{"formula": "Na3MoCl6", "sg": "P-31c", "xc": "HSE06", "calculated energy gap [eV]": 3.78}
{"formula": "ZnRuSbO6", "sg": "P42nm", "xc": "r2SCAN", "calculated energy gap [eV]": 0.57}
{"formula": "Mg3ZnSe4", "sg": "P-43m", "xc": "HSE06", "calculated energy gap [eV]": 3.25}
{"formula": "CuInHfS3", "sg": "P21/m", "xc": "HSE06", "calculated energy gap [eV]": 1.44}